Calculated properties

SrPdZnAl2 (I4mm) by r2SCAN -> formation energy from the elements -0.54 eV/atom
N6Nb5Zr (P-6m2, no. 187) by r2SCAN+SOC -> formation energy from the elements -1.39 eV/atom
La3AuN3 (P4/mmm) by r2SCAN+SOC -> formation energy from the elements -1.35 eV/atom
Mg3Y6AlIn2 (Immm) by r2SCAN -> formation energy from the elements -0.40 eV/atom
Ge9Sn7 (P3m1, no. 156) by PET-OMAD-S (machine-learned potential) -> formation energy from the elements 0.06 eV/atom
LaY3 (P-6m2, no. 187) by SevenNet-l3i5 (machine-learned potential) -> formation energy from the elements 0.01 eV/atom
Cu2O3 (Fdd2, no. 43) by r2SCAN+D4 (remark: doubtful: it includes the strain energy of another functional's geometry) -> formation energy from the elements -0.58 eV/atom
In2Ga2N3Sb (Amm2) by PET-MAD-S 1.6 (machine-learned potential) -> formation energy from the elements 0.07 eV/atom
CdMgO2 (R3m, no. 160) by LDA (remark: doubtful: it includes the strain energy of another functional's geometry) -> formation energy from the elements -2.00 eV/atom
CdLa2O6Si (R-3, no. 148) by LAK -> formation energy from the elements -3.06 eV/atom
HgInBr (F-43m) by vdW-DF2 -> formation energy from the elements -0.64 eV/atom
Cs2Na2SeTe (P4mm, no. 99) by SevenNet-0 (machine-learned potential) -> formation energy from the elements -1.08 eV/atom